{"compound": "Ir(C2H4)2Cp/O2/CH3OH thermal ALD process for Ir on Ir(111)", "system": "doses: 10 Pa for 2 s then 100 Pa for 10 s then 100 Pa for 10 s, with 5 s purges", "method": "a mean-field microkinetic model on rev-vdW-DF2 (worse than guessing on published processes)", "remark": "this model missed its lab check; the model has no sink for the precursor's carbon, so any that stays limits growth; etching; that may be false, as this functional puts deposition too far uphill; the outcome rests on a by-product's vapour pressure, which is very unsure; etching may be this functional's error", "net Ir growth per cycle (400 °C) [atoms/nm²]": -6.9}
{"compound": "thermal ALD recipe for IrSi (pulse order: IrCl3, Si2H6) on IrSi(011) with Si surface termination (b < a < c cell)", "system": "doses: 10 Pa for 2 s then 100 Pa for 10 s, with 5 s purges", "method": "a mean-field microkinetic model on rev-vdW-DF2 (worse than guessing on published processes)", "remark": "this model missed its lab check; growth from the precursor alone may be false; some by-products' volatility is assumed; saturation is unsure, as dense layers rebuild the surface; unlimited, CVD-like growth from an endless supply of gas, off the film's composition; growth may be false, as a reactant would probably just condense", "net Ir growth per cycle (400 °C) [atoms/nm²]": 4200, "net Si growth per cycle (400 °C) [atoms/nm²]": 7000}